Calculated properties

Q: What does SCAN give for a silicon-on-arsenic substitution (Si_As) (next to 1 B) in AlBAs2 in R3m (1 in 14) (remark: doubtful: it includes the strain energy of another functional's geometry)?
A: The substitution energy E_sub is 1.62 eV.

Q: What does DFT (r2SCAN) give for AgInSe2 in P4/nmm (remark: doubtful: it includes the strain energy of another functional's geometry)?
A: The heat of formation is -0.39 eV/atom.
Experimentally, AgInSe2 (I-42d) has a formation enthalpy of -241.8 kJ/mol.

Task: estimate the DFT (PBEsol) result for Ti2SiGeO8 in Immm (remark: doubtful: two programs disagree under PBEsol).
Answer: static k value 74.0

Q: What does DFT (PBEsol) give for Mg2SnSiN4 in Pc?
A: The static k value is 9.8.

Q: What does rev-vdW-DF2 give for the neutral copper interstitial (Cu_i) in NbWTe4 in P-6m2 (24-atom cell)?
A: The maximum host-atom displacement Δr_max is 0.158 Å.

Task: estimate the DFT (PBE) result for a germanium-on-silicon substitution (Ge_Si) (next to 2 Hf, 3 Mo, 6 Si and 1 Ti) in HfTiMo2Si4 in Pmm2 (25% Ge).
Answer: lattice constant a 3.058 Å, length of lattice vector b 7.922 Å, c lattice constant 5.288 Å, average bond length at the dopant site (12 nearest neighbors) 2.887 Å and ΔV_atom/V_atom 1.838 %

Q: What does optB88-vdW give for a neutral Ga vacancy (site 1 of 3) in Ga7Te10 in R32 (34-atom cell) (remark: doubtful: the moment doesn't fit the electron count, so bands are partly filled on this k-mesh)?
A: The theoretical maximum gap around the Fermi energy is 0.620 eV and the theoretical energy gap between occupied and unoccupied states is 0.000 eV.

Task: estimate the DFT (PBEsol) result for the (11-20) surface of K2PtC2 in P-3m1 (7.6 Å film).
Answer: valence band maximum below the vacuum level 2.70 eV

Q: What does PBE+D3(BJ) give for a 2D form of Ta2SnSe6 in C2/m (1 layer)?
A: The work function Φ is 5.13 eV.

Task: estimate the EAM (force field) result for FeNi2 in P2/m.
Answer: incompressibility 281 GPa

Task: estimate the DFT (PBEsol) result for the WTiN2(10-10) surface in P-3m1 (4.9 Å film).
Answer: theoretical bandgap 0.00 eV

Task: estimate the MACE-MPA-0 (machine-learned potential) result for the (110) surface of Si2N2O in Cmc21 (9.4 Å film).
Answer: surface formation energy 1.80 J m⁻²